First-principles data

## rhombohedral BiCr$_3$(BO$_3$)$_4$ (R32, #155)
r2SCAN+U results
G: 79.2 GPa
Young's modulus: 209 GPa
Poisson's ratio (μ): 0.32
calculated density: 5.05 g cm⁻³
bulk modulus B: 179 GPa
elastic anisotropy index Aᵁ: 1.2

## orthorhombic Y$_3$RhIr$_2$Zn$_2$In (Amm2, #38)
r2SCAN meta-GGA results
G: 36.6 GPa
Young's modulus: 99.3 GPa
Poisson's ratio (μ): 0.36
calculated density: 9.39 g cm⁻³
bulk modulus B: 116 GPa
elastic anisotropy index Aᵁ: 0.59

## rhombohedral Rb$_6$OCl$_4$ (R$\bar{3}$c, #167)
r2SCAN+rVV10 results
G: 10.0 GPa
Young's modulus: 25.1 GPa
Poisson's ratio (μ): 0.25
calculated density: 3.16 g cm⁻³
bulk modulus B: 16.8 GPa
elastic anisotropy index Aᵁ: 0.20

## orthorhombic MnCo$_5$Ga$_6$ intermetallic (Immm, #71)
r2SCAN meta-GGA results
G: 68.9 GPa
Young's modulus: 182 GPa
Poisson's ratio (μ): 0.32
calculated density: 8.82 g cm⁻³
bulk modulus B: 165 GPa
elastic anisotropy index Aᵁ: 2.1